DFT results

compound	functional	remark	result
LaInO$_{3}$ (100) (Pnma)/GaAs (110) (F-43m)	r2SCAN+rVV10	-	W$_{sep}$ 1.30 J/m^2; d$_{min}$ (film–substrate) 1.95 Å; interface dipole barrier -1.07 eV
I4/mmm In(110) on C2/c Cu6Sn5(001), fit 3	r2SCAN+rVV10	-	W$_{sep}$ 1.52 J/m^2; d$_{min}$ (film–substrate) 2.59 Å; Φ(In) − Φ(Cu$_{6}$Sn$_{5}$) -0.429 eV
Tm$_{2}$O$_{2}$S (0001) (P-3m1)/Si (111) (Fd-3m), lattice match 3	r2SCAN+rVV10 with HSE06 band edges	4f levels left out	valence-band offset (Tm$_{2}$O$_{2}$S minus Si) -2.58 eV; conduction-band offset (Tm$_{2}$O$_{2}$S minus Si) 0.433 eV
2H delafossite AlCuO$_{2}$	DFT-r2SCAN	-	G 89 GPa; Young's modulus of elasticity 230 GPa